Computed values

| Crystal | Symmetry | Case | Functional | Remark | Result |
|---|---|---|---|---|---|
| AgAu5Sn2 | I4/mmm | - | LDA | - | density of states within about 0.2 eV of the Fermi level 0.360 states/eV per atom |
| CuSn2 | R-3m | on the lattice of AuSn2 | HSE06 | doubtful | mean Fermi velocity 9.997 10⁵ m/s |
| GaAl<sub>2</sub>P<sub>2</sub>As | P3m1 | - | r2SCAN | - | volume 21.2 Å³/atom |
| Cd<sub>4</sub>Hg<sub>2</sub>S<sub>3</sub>Te<sub>3</sub> | Cm | - | PET-OMAD-S (machine-learned potential) | - | formation energy -0.34 eV/atom |
| vanadium(V) sulfide (V<sub>2</sub>S<sub>5</sub>) | C2/c | - | PET-OMat-S (machine-learned potential) | - | formation energy -0.56 eV/atom |
| Sn<sub>3</sub>Si<sub>2</sub>Ge<sub>2</sub>C<sub>3</sub> | Cm | - | HSE06 | - | volume 16.9 Å³/atom |
| BeMgCd<sub>2</sub>Te<sub>4</sub> | P-42m | +1.6% biaxial strain in the (001) plane | r2SCAN | - | calculated band gap 2.00 eV |
| NbIrCo | P6<sub>3</sub>/mmc | at 4 GPa | PET-OMAD-S (machine-learned potential) | - | volume 13.4 Å³/atom |